DFT results

HSE run on tetragonal BiAcOTeS (P4/nmm) finished: computed band gap = 0.9 eV
DD-RSH-CAM with spin-orbit coupling run on hexagonal Rb₂GeF₆ (P6₃mc) finished: computed band gap = 13.5 eV
r²SCAN run on monoclinic IrSc₂SrO₆ (P2₁/c), NSP calculation finished: computed band gap = 0.0 eV
HSE run on tetragonal Ta₂FeMnSr₂Ba₂O₁₂ (P4̄m2) finished: computed band gap = 2.2 eV